{"formula": "C2H6O6Zn", "sg": "P21/c, no. 14", "xc": "r²SCAN+rVV10", "mean Bader charge (Zn) [e]": 1.45, "mean Bader charge (H) [e]": 0.46, "mean Bader charge (C) [e]": 1.69, "mean Bader charge (O) [e]": -1.27}
{"formula": "C10H7BrClNO", "sg": "P-1", "xc": "r²SCAN+rVV10", "mean Bader charge (C) [e]": 0.21, "mean Bader charge (H) [e]": 0.10, "mean Bader charge (O) [e]": -1.14, "mean Bader charge (N) [e]": -1.24, "mean Bader charge (Br) [e]": -0.19, "mean Bader charge (Cl) [e]": -0.26}